Calculated properties

crystal; symmetry; system; theory; remark; result
MnAu4Mg3; I4/mmm; -; BEEF-vdW; -; "density of states within about 0.2 eV of the Fermi level 0.344 states/eV per atom; spin polarisation near the Fermi level -12.61 %; largest spin moment on one atom 4.014 μB"
orthorhombic AlPd2Pt; Fmmm; uniaxial strain ε = -2% along [100]; r2SCAN-L; -; density of states within about 0.2 eV of the Fermi level 0.575 states/eV per atom
CaIn3; Pm-3m; -; GGA-PBEsol; doubtful; "density of states within about 0.2 eV of the Fermi level 0.474 states/eV per atom; mean Fermi velocity 8.224 10⁵ m/s"
ZrSeTe; P3m1; +1.2% biaxial strain in the (0001) plane; MGGAC; -; density of states within about 0.2 eV of the Fermi level 0.145 states/eV per atom
cubic ordered Zr0.5Ti0.5Co; Fm-3m; -0.8% equibiaxial strain in (111); LDA; -; "density of states within about 0.2 eV of the Fermi level 1.327 states/eV per atom; mean Fermi velocity 3.154 10⁵ m/s; largest spin moment on one atom 0.000 μB"
tetragonal RuCaC; P4/nmm; under 6 GPa; r²SCAN; -; density of states within about 0.2 eV of the Fermi level 0.499 states/eV per atom
trigonal AlAu6La2; P-3m1; uniaxial strain ε = +1.6% along [0001]; LDA; -; density of states within about 0.2 eV of the Fermi level 0.452 states/eV per atom
orthorhombic CoRhIrV; Pmmm; under 4 GPa; r2SCAN+rVV10; -; "density of states within about 0.2 eV of the Fermi level 0.513 states/eV per atom; mean Fermi velocity 4.562 10⁵ m/s"
hexagonal SnZr3; P6_3/mmc; -; GGA-PBEsol; -; density of states within about 0.2 eV of the Fermi level 0.836 states/eV per atom
trigonal Ti3SbO2; P-3m1; -; WC; -; density of states within about 0.2 eV of the Fermi level 0.834 states/eV per atom
Sr2FeCuP2; P-6m2; -; LDA; not the ground state; "density of states within about 0.2 eV of the Fermi level 0.832 states/eV per atom; spin polarisation near the Fermi level -79.03 %; largest spin moment on one atom 2.202 μB"
monoclinic NiCo4Ru3; Pm; -; SOGGA; -; "density of states within about 0.2 eV of the Fermi level 1.399 states/eV per atom; spin polarisation near the Fermi level -15.52 %; largest spin moment on one atom 1.276 μB"
rhombohedral CoAl2Ru2; R3m; -; r²SCAN; -; "density of states within about 0.2 eV of the Fermi level 0.613 states/eV per atom; spin polarisation near the Fermi level -2.02 %; largest spin moment on one atom 1.632 μB"
tetragonal ordered Ta0.5Nb0.5Sn2; I422; +4.5% equibiaxial strain in (110); r2SCAN+SOC; -; density of states within about 0.2 eV of the Fermi level 0.586 states/eV per atom
MgPdAu6; I4/mmm; -; BLYP; -; density of states within about 0.2 eV of the Fermi level 0.294 states/eV per atom
cubic GaCoRhHf; F-43m; shear strain of +2.4% between the [110] and [001] directions; GGA-PBEsol; -; "density of states within about 0.2 eV of the Fermi level 0.517 states/eV per atom; mean Fermi velocity 3.520 10⁵ m/s; spin polarisation near the Fermi level 28.37 %; largest spin moment on one atom 0.709 μB; energy relative to the unstrained cell 2.236 meV/atom; shear stress 2.095 GPa"
monoclinic ordered Hf1.5Zr0.5C; Pm; -; revTPSS; -; density of states within about 0.2 eV of the Fermi level 0.544 states/eV per atom
orthorhombic Bi2NiBa; Cmcm; -; optPBE-vdW; -; density of states within about 0.2 eV of the Fermi level 0.396 states/eV per atom
Au6ZnGa; Cmmm; +1.5% shear strain between [010] and [100]; GGA-PBEsol; -; "density of states within about 0.2 eV of the Fermi level 0.289 states/eV per atom; energy relative to the unstrained cell 0.552 meV/atom; shear stress 0.678 GPa"
TiPdGe; P-62m; +1% uniaxial strain along [1-100]; HSE; -; "density of states within about 0.2 eV of the Fermi level 0.202 states/eV per atom; energy relative to the unstrained cell 0.791 meV/atom; uniaxial stress, positive in tension 1.675 GPa"
rhombohedral Cr2Ta5; R-3m; keeping the Ta5Mo2 lattice; EV93; -; density of states within about 0.2 eV of the Fermi level 1.109 states/eV per atom
WRh2Al; P4/mmm; +2% biaxial strain in the (100) plane; r²SCAN; -; "density of states within about 0.2 eV of the Fermi level 0.310 states/eV per atom; mean Fermi velocity 6.128 10⁵ m/s; energy relative to the unstrained cell 17.85 meV/atom; mean in-plane stress, positive in tension 9.984 GPa"
MoPt; Pmma; -; GGA-PBEsol; -; "density of states within about 0.2 eV of the Fermi level 0.737 states/eV per atom; mean Fermi velocity 3.722 10⁵ m/s"
Mo2NiCo; P4/mmm; -; WC; doubtful; "density of states within about 0.2 eV of the Fermi level 0.912 states/eV per atom; mean Fermi velocity 3.238 10⁵ m/s"
orthorhombic PtTiGeSi; Pmn2_1; -; optPBE-vdW; -; density of states within about 0.2 eV of the Fermi level 0.486 states/eV per atom
NaFe2BiO6; R3; no spin; GGA-PBEsol; -; "density of states within about 0.2 eV of the Fermi level 1.300 states/eV per atom; energy relative to the ferromagnetic start 531.9 meV per Fe atom"
rhombohedral In4Cu2Co; R-3m; -; GGA-PBEsol; -; "density of states within about 0.2 eV of the Fermi level 0.544 states/eV per atom; spin polarisation near the Fermi level -28.66 %; largest spin moment on one atom 0.841 μB"
hexagonal CoMoGe; P6_3/mmc; under 6 GPa; SCAN; -; density of states within about 0.2 eV of the Fermi level 0.994 states/eV per atom
tetragonal FeW2B2; P4/mbm; -; TPSS; -; "density of states within about 0.2 eV of the Fermi level 0.444 states/eV per atom; spin polarisation near the Fermi level -34.35 %; largest spin moment on one atom 1.610 μB"
rhombohedral Co3MnHf2; R-3m; -1.5% biaxial strain parallel to (0001), zero out-of-plane strain; r²SCAN; -; "density of states within about 0.2 eV of the Fermi level 0.621 states/eV per atom; spin polarisation near the Fermi level -22.16 %; largest spin moment on one atom 2.753 μB"
monoclinic InBa2SbP; P2_1/m; -; HSE; -; density of states within about 0.2 eV of the Fermi level 0.337 states/eV per atom
tetragonal ZnCuPt2; I4/mmm; -; HSEsol; -; "density of states within about 0.2 eV of the Fermi level 0.253 states/eV per atom; mean Fermi velocity 11.13 10⁵ m/s"